Computed values

At the transition-state theory on HSE06-D3(BJ)//r2SCAN+rVV10 level, isopropanol adsorbed on amorphous SiO$_2$ with 4.1×10¹⁴ OH/cm² (1.45 nm² periodic slab model) (remark: not checked against measurements; one patch of a glass that a learned potential made; the slab has a lower form) shows an Arrhenius activation energy of molecular desorption at 250 °C of 1.01 eV, a lg(k$_{des}$/s⁻¹), molecular desorption, T = 150 °C of 5.2, a lg(k$_{des}$/s⁻¹), molecular desorption, T = 250 °C of 7.5, a lg(k$_{des}$/s⁻¹), molecular desorption, T = 350 °C of 9.1 and a lg(k$_{des}$/s⁻¹), molecular desorption, T = 450 °C of 10.2.